Within r²SCAN, an In atom (bonded to 5 O; 3.43 Å from the defect) at an O vacancy holding two H (charge +2; as one H on metal and a hydroxyl; the missing O was bonded to 3 In and 1 Ga; nearest metals Ga at 1.8 Å, In at 2.2 Å, In at 2.5 Å, In at 2.8 Å and In at 3.6 Å) in amorphous In-Ga-Zn oxide (In:Ga:Zn = 10:1:1) (remark: not checked against measurements; a learned potential made the glass; includes a lasting rearrangement of the glass; without the cell's charged background, about 0.2 eV higher per unit of positive charge; with the core hole its sign may differ) is found to have an In 1s XPS binding energy shift (initial-state approximation) referenced to the mean of all In sites in the defect-free film of -0.10 eV and an initial-state ΔBE(In 1s) vs. the same atom without the defect of 0.06 eV.